r2SCAN on HSE06 geometries gives Cl on O's site next to a vacancy of O in monoclinic ZrO2 (P21/c) (charge 0, spin 1/2, on the O site with 3 Zr at a mean 2.09 Å and the O site with 3 Zr at a mean 2.09 Å, about C1 symmetry, nucleus: Zr with 6 O at 2.03 to 2.32 Å, 4.01 Å from the atom with the most spin) (remark: not checked against measurements; the sign means little, as η is near 1) a quadrupolar coupling constant of ⁹¹Zr of -42.2 MHz.